Relaxed structures from a DFT study of Ga at the Σ3 (112)[1-10] symmetric tilt grain boundary in fcc Cu

They can include metastable forms and reference structures, such as a clean host or a free molecule. Learned potentials proposed many of the starting structures, and made any amorphous part.

A periodic cell (Cu231Ga), relaxed in r2SCAN with the first 20 atoms held:
232
Lattice="5.0567 6.1932 0 -5.0567 6.1932 0 0 0 42.5377" pbc="T T T"
Cu 0 0.061 0.922
Cu -1.264 4.151 0.874
Cu 1.264 4.15 0.874
Cu -2.528 6.254 0.922
Cu 0 6.254 0.922
Cu 2.528 6.254 0.922
Cu -1.264 10.344 0.874
Cu 1.264 10.344 0.874
Cu -2.529 3.63 40.982
Cu 0 3.63 40.982
Cu 2.529 3.63 40.982
Cu 0 9.823 40.982
Cu -3.793 5.758 41.424
Cu -1.264 5.758 41.424
Cu 1.264 5.758 41.424
Cu 3.793 5.758 41.424
Cu -1.264 1.926 42.401
Cu 1.264 1.926 42.401
Cu -1.264 8.119 42.401
Cu 1.264 8.119 42.401
Cu 0.001 2.329 2.024
Cu -2.527 8.522 2.024
Cu 0.001 8.522 2.024
Cu 2.53 8.522 2.024
Cu -3.791 6.58 2.958
Cu -1.263 6.58 2.958
Cu 1.266 6.58 2.958
Cu 3.794 6.58 2.958
Cu -2.525 4.495 3.237
Cu 0.003 4.495 3.237
Cu 2.531 4.495 3.237
Cu 0.003 10.688 3.237
Cu -1.262 2.533 4.21
Cu 1.267 2.534 4.209
Cu -1.262 8.727 4.209
Cu 1.267 8.727 4.21
Cu 0.002 0.484 5.03
Cu -2.527 6.677 5.03
Cu 0.002 6.677 5.03
Cu 2.53 6.677 5.03
Cu -1.263 4.613 5.555
Cu 1.265 4.613 5.555
Cu -1.263 10.806 5.555
Cu 1.265 10.806 5.555
Cu 0.001 2.578 6.396
Cu -2.528 8.772 6.396
Cu 0.001 8.771 6.396
Cu 2.529 8.772 6.397
Cu -3.793 6.701 7.157
Cu -1.265 6.701 7.158
Cu 1.264 6.701 7.157
Cu 3.792 6.701 7.157
Cu -2.531 4.641 7.8
Cu -0.002 4.641 7.8
Cu 2.526 4.641 7.801
Cu -0.002 10.834 7.8
Cu -1.266 2.587 8.582
Cu 1.262 2.587 8.582
Cu -1.266 8.78 8.582
Cu 1.262 8.78 8.582
Cu -0.004 0.52 9.32
Cu -2.532 6.713 9.32
Cu -0.003 6.713 9.32
Cu 2.525 6.713 9.32
Cu -3.797 4.653 10.011
Cu -1.269 4.653 10.011
Cu 1.26 4.653 10.012
Cu 3.788 4.653 10.012
Cu -0.004 2.593 10.77
Cu -2.533 8.787 10.77
Cu -0.004 8.787 10.77
Cu 2.524 8.787 10.769
Cu -3.799 6.724 11.498
Cu -1.269 6.724 11.498
Cu 1.259 6.724 11.5
Cu 3.787 6.724 11.499
Cu -2.535 4.661 12.205
Cu -0.007 4.661 12.206
Cu 2.522 4.661 12.208
Cu -0.006 10.854 12.206
Cu -1.272 2.6 12.963
Cu 1.257 2.6 12.964
Cu -1.271 8.793 12.964
Cu 1.258 8.793 12.963
Cu -0.008 0.538 13.681
Cu -2.536 6.731 13.678
Cu -0.008 6.731 13.682
Cu 2.521 6.732 13.683
Cu -3.8 4.668 14.391
Cu -1.274 4.668 14.391
Cu 1.255 4.668 14.393
Cu 3.784 4.668 14.393
Cu -0.012 2.607 15.164
Cu -2.537 8.799 15.166
Cu -0.006 8.8 15.164
Cu 2.519 8.8 15.168
Cu -3.803 6.742 15.859
Cu -1.274 6.742 15.859
Cu 1.255 6.744 15.863
Cu 3.782 6.744 15.863
Cu -2.54 4.672 16.568
Cu -0.015 4.673 16.568
Cu 2.517 4.677 16.569
Cu -0.007 10.866 16.569
Cu -1.279 2.611 17.393
Cu 1.243 2.612 17.375
Cu -1.268 8.806 17.376
Cu 1.256 8.804 17.393
Cu -0.016 0.556 18.029
Cu -2.541 6.742 18.023
Cu -0.009 6.75 18.028
Cu 2.516 6.753 18.034
Cu -3.802 4.665 18.737
Cu -1.28 4.665 18.737
Cu 1.242 4.678 18.735
Cu 3.791 4.679 18.735
Cu -0.026 2.641 19.708
Ga -2.54 8.834 19.722
Cu 0.002 8.835 19.708
Cu 2.517 8.832 19.707
Cu -3.814 6.695 20.163
Cu -1.269 6.695 20.163
Cu 1.254 6.703 20.162
Cu 3.777 6.703 20.162
Cu -1.282 4.342 21.134
Cu 1.241 4.341 21.146
Cu -1.267 10.535 21.146
Cu 1.254 10.536 21.134
Cu -1.277 2.117 22.144
Cu 1.253 8.31 22.143
Cu 1.246 2.105 22.19
Cu -2.541 6.196 22.203
Cu -0.009 6.203 22.203
Cu 2.515 6.204 22.204
Cu 5.039 6.203 22.203
Cu -1.271 8.299 22.189
Cu -2.542 3.939 23.305
Cu -0.018 3.942 23.308
Cu 2.515 3.943 23.313
Cu -0.008 10.135 23.308
Cu -3.806 5.891 24.238
Cu -1.278 5.891 24.238
Cu 1.25 5.888 24.24
Cu 3.78 5.888 24.241
Cu -0.016 1.781 24.529
Cu -2.542 7.974 24.535
Cu -0.011 7.974 24.53
Cu 2.515 7.973 24.52
Cu -1.279 3.747 25.493
Cu 1.249 3.746 25.496
Cu -1.276 9.94 25.497
Cu 1.252 9.94 25.493
Cu -2.541 5.799 26.312
Cu -0.014 5.798 26.313
Cu 2.516 5.796 26.312
Cu -0.011 11.992 26.313
Cu -1.277 1.669 26.842
Cu 1.252 1.669 26.845
Cu -1.275 7.863 26.845
Cu 1.254 7.862 26.842
Cu -2.54 3.705 27.681
Cu -0.013 3.705 27.682
Cu 2.517 3.704 27.682
Cu -0.011 9.898 27.682
Cu -3.803 5.776 28.441
Cu -1.275 5.776 28.441
Cu 1.254 5.776 28.44
Cu 3.782 5.776 28.44
Cu -0.009 1.643 29.088
Cu -2.537 7.837 29.089
Cu -0.008 7.837 29.088
Cu 2.52 7.837 29.087
Cu -1.273 3.697 29.867
Cu 1.255 3.697 29.867
Cu -1.273 9.891 29.867
Cu 1.255 9.891 29.867
Cu -2.536 5.764 30.605
Cu -0.008 5.765 30.604
Cu 2.521 5.765 30.604
Cu -0.008 11.958 30.604
Cu -1.271 1.632 31.298
Cu 1.257 1.632 31.298
Cu -1.271 7.826 31.298
Cu 1.258 7.825 31.298
Cu -2.535 3.692 32.055
Cu -0.007 3.692 32.054
Cu 2.522 3.692 32.054
Cu -0.007 9.885 32.054
Cu -3.798 5.755 32.783
Cu -1.27 5.755 32.783
Cu 1.258 5.755 32.783
Cu 3.787 5.755 32.783
Cu -0.005 1.625 33.492
Cu -2.533 7.819 33.492
Cu -0.005 7.818 33.492
Cu 2.524 7.818 33.492
Cu -1.269 3.685 34.248
Cu 1.26 3.686 34.248
Cu -1.268 9.879 34.248
Cu 1.26 9.879 34.248
Cu -2.532 5.747 34.965
Cu -0.004 5.748 34.965
Cu 2.525 5.747 34.965
Cu -0.004 11.941 34.965
Cu -1.267 1.619 35.677
Cu 1.261 1.619 35.677
Cu -1.267 7.812 35.677
Cu 1.261 7.812 35.677
Cu -2.531 3.68 36.453
Cu -0.003 3.68 36.453
Cu 2.526 3.68 36.453
Cu -0.002 9.873 36.453
Cu -3.794 5.737 37.144
Cu -1.266 5.737 37.144
Cu 1.263 5.737 37.143
Cu 3.791 5.737 37.143
Cu -0.001 1.614 37.852
Cu -2.529 7.807 37.852
Cu -0.001 7.807 37.852
Cu 2.527 7.807 37.852
Cu -1.265 3.672 38.679
Cu 1.264 3.672 38.679
Cu -1.264 9.865 38.679
Cu 1.264 9.865 38.679
Cu -2.528 5.723 39.306
Cu 0 5.723 39.306
Cu 2.528 5.724 39.306
Cu 0 11.917 39.306
Cu -1.263 1.608 40.012
Cu 1.265 1.608 40.012
Cu -1.263 7.801 40.012
Cu 1.266 7.801 40.012

A periodic cell (Cu231Ga), relaxed in r2SCAN with the first 20 atoms held:
232
Lattice="5.0567 6.1932 0 -5.0567 6.1932 0 0 0 42.5377" pbc="T T T"
Cu 0 0.061 0.922
Cu -1.264 4.151 0.874
Cu 1.264 4.15 0.874
Cu -2.528 6.254 0.922
Cu 0 6.254 0.922
Cu 2.528 6.254 0.922
Cu -1.264 10.344 0.874
Cu 1.264 10.344 0.874
Cu -2.529 3.63 40.982
Cu 0 3.63 40.982
Cu 2.529 3.63 40.982
Cu 0 9.823 40.982
Cu -3.793 5.758 41.424
Cu -1.264 5.758 41.424
Cu 1.264 5.758 41.424
Cu 3.793 5.758 41.424
Cu -1.264 1.926 42.401
Cu 1.264 1.926 42.401
Cu -1.264 8.119 42.401
Cu 1.264 8.119 42.401
Cu 0.001 2.328 2.024
Cu -2.527 8.521 2.024
Cu 0.001 8.522 2.024
Cu 2.53 8.521 2.024
Cu -3.791 6.579 2.957
Cu -1.263 6.579 2.957
Cu 1.266 6.579 2.957
Cu 3.794 6.579 2.957
Cu -2.526 4.493 3.237
Cu 0.003 4.494 3.237
Cu 2.531 4.493 3.237
Cu 0.003 10.687 3.237
Cu -1.262 2.531 4.209
Cu 1.266 2.531 4.209
Cu -1.262 8.724 4.209
Cu 1.267 8.724 4.209
Cu 0.001 0.481 5.029
Cu -2.527 6.674 5.029
Cu 0.001 6.674 5.03
Cu 2.53 6.674 5.029
Cu -1.264 4.609 5.555
Cu 1.265 4.609 5.555
Cu -1.264 10.803 5.556
Cu 1.265 10.803 5.555
Cu 0 2.574 6.396
Cu -2.528 8.768 6.395
Cu 0 8.768 6.396
Cu 2.529 8.768 6.396
Cu -3.793 6.697 7.156
Cu -1.265 6.697 7.157
Cu 1.263 6.697 7.156
Cu 3.792 6.697 7.156
Cu -2.531 4.636 7.8
Cu -0.003 4.636 7.8
Cu 2.526 4.636 7.8
Cu -0.003 10.829 7.8
Cu -1.267 2.582 8.582
Cu 1.262 2.582 8.581
Cu -1.267 8.775 8.581
Cu 1.262 8.775 8.581
Cu -0.004 0.515 9.319
Cu -2.532 6.708 9.319
Cu -0.004 6.708 9.319
Cu 2.525 6.708 9.319
Cu -1.269 4.647 10.01
Cu 1.259 4.647 10.011
Cu 3.787 4.647 10.011
Cu 1.259 10.84 10.011
Cu -0.005 2.588 10.768
Cu -2.534 8.781 10.768
Cu -0.005 8.781 10.768
Cu 2.523 8.781 10.768
Cu -3.799 6.717 11.497
Cu -1.27 6.717 11.497
Cu 1.259 6.717 11.497
Cu 3.786 6.717 11.497
Cu -2.536 4.654 12.204
Cu -0.007 4.654 12.204
Cu 2.521 4.654 12.205
Cu -0.007 10.848 12.205
Cu -1.272 2.593 12.961
Cu 1.256 2.593 12.962
Cu -1.272 8.787 12.962
Cu 1.257 8.786 12.962
Cu -0.009 0.531 13.68
Cu -2.537 6.724 13.678
Cu -0.008 6.724 13.678
Cu 2.52 6.724 13.68
Cu -3.802 4.66 14.39
Cu -1.274 4.66 14.389
Cu 1.254 4.659 14.39
Cu 3.783 4.66 14.391
Cu -0.011 2.598 15.165
Cu -2.539 8.791 15.166
Cu -0.01 8.791 15.166
Cu 2.519 8.791 15.165
Cu -3.803 6.734 15.858
Cu -1.275 6.734 15.856
Cu 1.253 6.734 15.859
Cu 3.782 6.735 15.86
Cu -2.539 4.665 16.565
Cu -0.013 4.665 16.565
Cu 2.515 4.665 16.565
Cu -0.01 10.859 16.565
Cu -1.277 2.606 17.39
Cu 1.249 2.606 17.386
Cu -1.277 8.798 17.386
Cu 1.254 8.799 17.386
Cu -0.014 0.556 18.024
Cu -2.543 6.746 18.023
Cu -0.013 6.746 18.023
Cu 2.515 6.749 18.024
Cu -3.804 4.667 18.728
Cu -1.278 4.664 18.731
Cu 1.249 4.668 18.728
Cu 3.779 4.673 18.723
Cu -0.016 2.639 19.692
Cu -2.55 8.838 19.664
Cu -0.007 8.838 19.665
Cu 2.516 8.832 19.692
Cu -3.815 6.702 20.147
Cu -1.28 6.694 20.141
Cu 1.255 6.702 20.147
Cu 3.777 6.707 20.15
Cu -1.28 4.327 21.125
Cu 1.241 4.337 21.119
Cu -1.279 10.536 21.109
Cu 1.256 10.53 21.12
Cu -1.277 2.107 22.142
Cu 1.232 2.109 22.145
Ga -1.277 8.305 22.134
Cu 1.271 8.302 22.144
Cu -2.55 6.191 22.192
Cu -0.01 6.191 22.192
Cu 2.516 6.192 22.191
Cu 5.038 6.193 22.191
Cu -2.539 3.937 23.3
Cu -0.018 3.938 23.3
Cu 2.507 3.935 23.304
Cu -0.006 10.128 23.303
Cu -3.811 5.883 24.233
Cu -1.278 5.877 24.241
Cu 1.255 5.883 24.233
Cu 3.779 5.885 24.232
Cu -0.014 1.78 24.527
Cu 2.519 7.974 24.528
Cu -2.549 7.965 24.564
Cu -0.003 7.966 24.565
Cu -1.276 3.747 25.499
Cu 1.249 3.751 25.497
Cu -1.277 9.947 25.501
Cu 1.255 9.945 25.497
Cu -2.541 5.811 26.311
Cu -0.011 5.81 26.311
Cu 2.517 5.808 26.31
Cu -0.012 12.002 26.31
Cu -1.274 1.677 26.848
Cu 1.251 1.679 26.855
Cu -1.274 7.872 26.856
Cu 1.258 7.872 26.855
Cu -2.537 3.717 27.684
Cu -0.011 3.716 27.684
Cu 2.517 3.716 27.685
Cu -0.008 9.909 27.685
Cu -3.801 5.785 28.441
Cu -1.273 5.786 28.443
Cu 1.255 5.785 28.441
Cu 3.784 5.784 28.44
Cu -0.008 1.653 29.091
Cu -2.536 7.846 29.093
Cu -0.006 7.846 29.093
Cu 2.523 7.846 29.091
Cu -1.271 3.706 29.87
Cu 1.256 3.706 29.87
Cu -1.272 9.899 29.869
Cu 1.258 9.9 29.87
Cu -2.535 5.773 30.606
Cu -0.006 5.773 30.606
Cu 2.522 5.773 30.605
Cu -0.007 11.966 30.605
Cu -1.269 1.64 31.302
Cu 1.258 1.64 31.301
Cu -1.269 7.833 31.302
Cu 1.259 7.833 31.301
Cu -2.534 3.699 32.057
Cu -0.006 3.699 32.057
Cu 2.523 3.699 32.056
Cu -0.005 9.892 32.056
Cu -3.797 5.761 32.785
Cu -1.269 5.761 32.785
Cu 1.26 5.761 32.785
Cu 3.788 5.761 32.785
Cu -0.004 1.631 33.494
Cu -2.532 7.824 33.494
Cu -0.004 7.824 33.494
Cu 2.525 7.824 33.494
Cu 1.261 3.691 34.249
Cu -1.267 9.884 34.249
Cu 1.261 9.884 34.249
Cu -1.268 3.691 34.25
Cu -2.531 5.752 34.967
Cu -0.002 5.752 34.966
Cu 2.526 5.752 34.967
Cu -0.003 11.945 34.967
Cu -1.266 1.623 35.679
Cu 1.262 1.623 35.679
Cu -1.266 7.817 35.678
Cu 1.262 7.816 35.679
Cu -2.53 3.683 36.454
Cu -0.002 3.683 36.454
Cu 2.527 3.683 36.454
Cu -0.001 9.877 36.454
Cu -3.794 5.74 37.144
Cu -1.265 5.74 37.144
Cu 1.263 5.74 37.144
Cu 3.792 5.74 37.144
Cu 0 1.617 37.852
Cu -2.528 7.81 37.852
Cu 0 7.81 37.852
Cu 2.528 7.81 37.852
Cu -1.264 3.674 38.68
Cu 1.264 3.674 38.68
Cu -1.264 9.867 38.68
Cu 1.264 9.867 38.68
Cu -2.528 5.725 39.306
Cu 0.001 5.725 39.306
Cu 2.529 5.725 39.306
Cu 0 11.918 39.306
Cu -1.262 1.609 40.013
Cu 1.266 1.609 40.012
Cu -1.262 7.802 40.012
Cu 1.266 7.802 40.012

A periodic cell (Cu231Ga), relaxed in r2SCAN with the first 20 atoms held:
232
Lattice="5.0567 6.1932 0 -5.0567 6.1932 0 0 0 42.5377" pbc="T T T"
Cu 0 0.061 0.922
Cu -1.264 4.151 0.874
Cu 1.264 4.15 0.874
Cu -2.528 6.254 0.922
Cu 0 6.254 0.922
Cu 2.528 6.254 0.922
Cu -1.264 10.344 0.874
Cu 1.264 10.344 0.874
Cu -2.529 3.63 40.982
Cu 0 3.63 40.982
Cu 2.529 3.63 40.982
Cu 0 9.823 40.982
Cu -3.793 5.758 41.424
Cu -1.264 5.758 41.424
Cu 1.264 5.758 41.424
Cu 3.793 5.758 41.424
Cu -1.264 1.926 42.401
Cu 1.264 1.926 42.401
Cu -1.264 8.119 42.401
Cu 1.264 8.119 42.401
Cu 0.001 2.329 2.024
Cu -2.527 8.523 2.024
Cu 0.001 8.523 2.024
Cu 2.53 8.523 2.024
Cu -3.791 6.582 2.958
Cu -1.263 6.582 2.958
Cu 1.266 6.582 2.958
Cu 3.794 6.582 2.958
Cu -2.525 4.497 3.235
Cu 0.003 4.497 3.235
Cu 2.531 4.497 3.235
Cu 0.003 10.69 3.235
Cu -1.262 2.537 4.209
Cu 1.267 2.537 4.209
Cu -1.262 8.731 4.209
Cu 1.267 8.73 4.209
Cu 0.001 0.489 5.031
Cu -2.527 6.682 5.031
Cu 0.001 6.682 5.031
Cu 2.53 6.682 5.03
Cu -1.263 4.618 5.554
Cu 1.265 4.618 5.554
Cu -1.264 10.811 5.554
Cu 1.265 10.811 5.554
Cu 0 2.585 6.396
Cu -2.528 8.778 6.396
Cu 0 8.778 6.396
Cu 2.529 8.778 6.396
Cu -3.793 6.708 7.157
Cu -1.265 6.708 7.157
Cu 1.263 6.708 7.157
Cu 3.792 6.708 7.157
Cu -2.531 4.648 7.8
Cu -0.002 4.648 7.8
Cu 2.526 4.648 7.8
Cu -0.003 10.841 7.8
Cu -1.267 2.595 8.581
Cu 1.262 2.595 8.582
Cu -1.267 8.788 8.582
Cu 1.262 8.788 8.581
Cu -0.004 0.528 9.32
Cu -2.532 6.721 9.32
Cu -0.003 6.721 9.32
Cu 2.525 6.721 9.32
Cu -3.798 4.662 10.011
Cu -1.269 4.661 10.01
Cu 1.259 4.662 10.011
Cu 3.788 4.661 10.012
Cu -0.005 2.603 10.769
Cu -2.534 8.796 10.769
Cu -0.005 8.796 10.769
Cu 2.524 8.796 10.769
Cu -3.799 6.734 11.498
Cu -1.27 6.734 11.497
Cu 1.259 6.734 11.498
Cu 3.787 6.733 11.499
Cu -2.535 4.671 12.204
Cu -0.007 4.671 12.204
Cu 2.52 4.671 12.206
Cu -0.007 10.864 12.206
Cu -1.272 2.61 12.964
Cu 1.256 2.611 12.963
Cu -1.272 8.804 12.961
Cu 1.258 8.805 12.963
Cu -0.008 0.55 13.683
Cu -2.537 6.743 13.679
Cu -0.009 6.743 13.679
Cu 2.519 6.743 13.683
Cu -3.8 4.68 14.392
Cu -1.273 4.679 14.39
Cu 1.254 4.68 14.392
Cu 3.783 4.679 14.39
Cu -0.01 2.619 15.169
Cu -2.539 8.812 15.163
Cu -0.009 8.812 15.164
Cu 2.519 8.812 15.169
Cu -3.802 6.757 15.861
Cu -1.275 6.755 15.858
Cu 1.252 6.757 15.861
Cu 3.782 6.755 15.861
Cu -2.537 4.688 16.567
Cu -0.014 4.688 16.566
Cu 2.515 4.688 16.564
Cu -0.009 10.881 16.564
Cu -1.277 2.628 17.392
Cu 1.252 2.63 17.39
Cu -1.277 8.818 17.379
Cu 1.252 8.823 17.39
Cu -0.011 0.58 18.027
Cu -2.54 6.771 18.029
Cu -0.016 6.771 18.029
Cu 2.513 6.773 18.027
Cu -3.798 4.693 18.727
Cu -1.277 4.689 18.734
Cu 1.244 4.693 18.727
Cu 3.779 4.69 18.717
Cu -0.016 2.662 19.696
Cu -2.551 8.849 19.679
Cu -0.006 8.85 19.678
Cu 2.517 8.855 19.696
Cu -3.803 6.732 20.155
Cu -1.279 6.726 20.16
Cu 1.244 6.733 20.155
Cu 3.778 6.736 20.153
Cu -1.279 4.366 21.126
Cu 1.222 4.365 21.125
Ga -1.279 10.538 21.123
Cu 1.276 10.558 21.126
Cu -1.277 2.143 22.13
Cu 1.249 2.136 22.131
Cu 1.254 8.329 22.134
Cu -0.011 0.04 22.209
Cu -2.545 6.223 22.205
Cu -0.013 6.223 22.205
Cu 2.509 6.233 22.209
Cu -1.278 8.307 22.179
Cu -2.538 3.957 23.301
Cu -0.018 3.958 23.301
Cu 2.503 3.951 23.311
Cu -0.003 10.145 23.312
Cu -3.805 5.894 24.247
Cu -1.278 5.898 24.244
Cu 1.248 5.894 24.247
Cu 3.778 5.898 24.252
Cu -0.013 1.79 24.5
Cu -2.543 7.979 24.52
Cu -0.011 7.979 24.521
Cu 2.515 7.982 24.502
Cu -1.277 3.745 25.489
Cu 1.247 3.745 25.493
Cu -1.278 9.937 25.494
Cu 1.254 9.938 25.493
Cu -2.539 5.794 26.317
Cu -0.015 5.794 26.317
Cu 2.514 5.79 26.317
Cu -0.011 11.983 26.317
Cu -1.275 1.664 26.829
Cu 1.252 1.664 26.834
Cu -1.275 7.858 26.841
Cu 1.254 7.857 26.834
Cu -2.538 3.698 27.678
Cu -0.013 3.697 27.678
Cu 2.516 3.697 27.68
Cu -0.01 9.89 27.68
Cu -3.802 5.769 28.442
Cu -1.274 5.769 28.443
Cu 1.253 5.769 28.442
Cu 3.782 5.768 28.439
Cu -0.009 1.637 29.081
Cu -2.538 7.83 29.084
Cu -0.008 7.83 29.084
Cu 2.521 7.83 29.081
Cu -1.273 3.69 29.866
Cu 1.255 3.69 29.865
Cu -1.273 9.884 29.865
Cu 1.256 9.884 29.865
Cu -2.536 5.758 30.604
Cu -0.007 5.758 30.604
Cu 2.521 5.758 30.602
Cu -0.008 11.952 30.602
Cu -1.271 1.626 31.295
Cu 1.257 1.627 31.296
Cu -1.271 7.819 31.296
Cu 1.258 7.82 31.296
Cu -2.535 3.686 32.053
Cu -0.007 3.686 32.053
Cu 2.522 3.686 32.053
Cu -0.006 9.88 32.053
Cu -3.798 5.75 32.782
Cu -1.27 5.75 32.782
Cu 1.259 5.75 32.782
Cu 3.787 5.75 32.782
Cu -0.005 1.62 33.49
Cu -2.533 7.814 33.49
Cu -0.004 7.814 33.49
Cu 2.524 7.814 33.49
Cu -1.268 3.681 34.247
Cu 1.26 3.681 34.247
Cu -1.268 9.875 34.247
Cu 1.26 9.874 34.247
Cu -2.532 5.744 34.964
Cu -0.003 5.744 34.964
Cu 2.525 5.744 34.964
Cu -0.003 11.937 34.964
Cu -1.267 1.616 35.676
Cu 1.262 1.616 35.676
Cu -1.267 7.809 35.676
Cu 1.262 7.809 35.676
Cu -2.531 3.677 36.452
Cu -0.002 3.677 36.452
Cu 2.526 3.677 36.452
Cu -0.002 9.87 36.452
Cu -3.794 5.735 37.143
Cu -1.266 5.735 37.143
Cu 1.263 5.735 37.143
Cu 3.791 5.735 37.143
Cu -0.001 1.612 37.851
Cu -2.529 7.805 37.851
Cu 0 7.805 37.851
Cu 2.528 7.805 37.851
Cu -1.265 3.671 38.679
Cu 1.264 3.671 38.679
Cu -1.264 9.864 38.678
Cu 1.264 9.864 38.679
Cu -2.528 5.722 39.306
Cu 0 5.722 39.306
Cu 2.529 5.722 39.306
Cu 0 11.916 39.306
Cu -1.263 1.608 40.012
Cu 1.266 1.607 40.012
Cu -1.263 7.8 40.012
Cu 1.266 7.801 40.012
